gas-phase dissociative ionization e⁻ + GaMe(AsH3) → GaMe + AsH3⁺ + 2 e⁻
functional: B2GP-PLYP-D3(BJ)//ωB97X-D3(BJ)
remark: not checked against measurements
thermochemical threshold at 0 K: 9.79 eV

gas-phase dissociative electron attachment e⁻ + AlMe(CF3) → AlMe + CF3⁻
functional: ωB97M-V//ωB97X-D3(BJ)
remark: not checked against measurements
thermochemical threshold at 0 K: -0.03 eV

Fe(CO)4⁻ formation by electron attachment to gas-phase FeI(CO)4 with loss of a neutral iodine atom
functional: PBE0-D3(BJ)//ωB97X-D3(BJ)
remark: not checked against measurements
thermochemical threshold at 0 K: 0.03 eV

gas-phase dissociative ionization e⁻ + C3H8 → nPr⁺ (rearranged) + H + 2 e⁻, parent molecule: propane
functional: r2SCAN-D4//ωB97X-D3(BJ)
thermochemical threshold at 0 K: 11.31 eV

the gas-phase dissociative ionization e⁻ + BMeF → BMe + F⁺ + 2 e⁻
functional: ωB97M-V//ωB97X-D3(BJ)
remark: not checked against measurements
thermochemical threshold at 0 K: 23.31 eV

gas-phase dissociative electron attachment e⁻ + Ga(vinyl) → Ga⁻ + C2H3
functional: r2SCAN-D4//ωB97X-D3(BJ)
remark: not checked against measurements; an atom's spin-orbit lowering may be too small
thermochemical threshold at 0 K: 2.43 eV

gas-phase ion-pair formation e⁻ + SnMe3(OH) → SnMe3⁺ + OH⁻ + e⁻
functional: ωB97M-V//ωB97X-D3(BJ)
remark: not checked against measurements
thermochemical threshold at 0 K: 8.68 eV

gas-phase electron-impact dissociative ionization e + CF2BrCF2Br → CF2BrCFBr⁺ + F + 2e, parent molecule: 1,2-dibromotetrafluoroethane
functional: CCSD(T)//ωB97X-D3(BJ)
thermochemical threshold at 0 K: 13.38 eV

the gas-phase dissociative electron attachment e⁻ + Au(PF3) → Au + PF3⁻
functional: PBE0-D3(BJ)//ωB97X-D3(BJ)
remark: not checked against measurements
thermochemical threshold at 0 K: 1.02 eV

gas-phase ion-pair formation e⁻ + PtCp(OH) → Pt(OH)⁻ + Cp⁺ + e⁻
functional: r2SCAN-D4//ωB97X-D3(BJ)
remark: not checked against measurements
thermochemical threshold at 0 K: 9.86 eV

O⁻ + AlI⁺ ion-pair channel of gas-phase AlOI under electron impact
functional: ωB97M-V//ωB97X-D3(BJ)
remark: not checked against measurements
thermochemical threshold at 0 K: 11.58 eV

the gas-phase dissociative electron attachment e⁻ + PtCl(CO) → Pt(CO)⁻ + Cl
functional: CCSD(T)//ωB97X-D3(BJ)
remark: not checked against measurements
thermochemical threshold at 0 K: 1.78 eV

the gas-phase dissociative electron attachment e⁻ + EtPO3H2 → CH3CH2PO2OH + H⁻, parent molecule: ethylphosphonic acid
functional: r2SCAN-D4//ωB97X-D3(BJ)
remark: not checked against measurements
thermochemical threshold at 0 K: 3.75 eV

gas-phase ion-pair formation e⁻ + SiBr(OMe)3 → SiBr(OMe)2⁻ + OCH3⁺ (rearranged) + e⁻
functional: ωB97M-V//ωB97X-D3(BJ)
remark: not checked against measurements
thermochemical threshold at 0 K: 10.06 eV

the gas-phase dissociative ionization e⁻ + Sn(CH2tBu)Cl3 → Sn(CH2tBu)Cl2 + Cl⁺ + 2 e⁻
functional: ωB97M-V//ωB97X-D3(BJ)
remark: not checked against measurements
thermochemical threshold at 0 K: 16.76 eV

fragmentation of a free HfO molecule into atomic hafnium and the O⁻ anion upon electron capture
functional: ωB97M-V//ωB97X-D3(BJ)
remark: not checked against measurements; includes a large, rough spin-orbit shift; an atom's spin-orbit lowering may be too small
thermochemical threshold at 0 K: 6.73 eV

gas-phase DEA reaction CHFClBr + e⁻ → CHFBr + Cl⁻
functional: r2SCAN-D4//ωB97X-D3(BJ)
remark: not checked against measurements
thermochemical threshold at 0 K: -0.26 eV

gas-phase dissociative ionization e⁻ + Mg(OMe)2 → Mg(OMe)⁺ + OCH3 + 2 e⁻
functional: ωB97M-V//ωB97X-D3(BJ)
remark: not checked against measurements
thermochemical threshold at 0 K: 11.33 eV

the gas-phase dissociative ionization e⁻ + HfI → Hf + I⁺ + 2 e⁻
functional: PBE0-D3(BJ)//ωB97X-D3(BJ)
remark: not checked against measurements; includes a large, rough spin-orbit shift; an atom's spin-orbit lowering may be too small
thermochemical threshold at 0 K: 13.82 eV

gas-phase DEA reaction NbF4(NCO) + e⁻ → NbF3(NCO) + F⁻
functional: PBE0-D3(BJ)//ωB97X-D3(BJ)
remark: not checked against measurements
thermochemical threshold at 0 K: 1.85 eV

gas-phase electron-impact dissociative ionization C3F6 + e⁻ → CF3CCF2⁺ (rearranged) + F + 2e⁻, parent molecule: hexafluoropropene
functional: ωB97M-V//ωB97X-D3(BJ)
thermochemical threshold at 0 K: 12.78 eV

dissociative electron ionisation of an isolated OsOCl molecule giving neutral OsO, Cl⁺ and 2 outgoing electrons
functional: CCSD(T)//ωB97X-D3(BJ)
remark: not checked against measurements; some of this molecule's thresholds have a large triples correction; a ground state's spin is unsure; lacks the spin-orbit correction
thermochemical threshold at 0 K: 17.27 eV

Br⁻ + AlBr2(C2H4)⁺ ion-pair channel of gas-phase AlBr3(C2H4) under electron impact
functional: ωB97M-V//ωB97X-D3(BJ)
remark: not checked against measurements
thermochemical threshold at 0 K: 7.43 eV

gas-phase electron-impact dissociative ionization e + BHI → BH⁺ + I + 2e
functional: PBE0-D3(BJ)//ωB97X-D3(BJ)
remark: not checked against measurements
thermochemical threshold at 0 K: 12.73 eV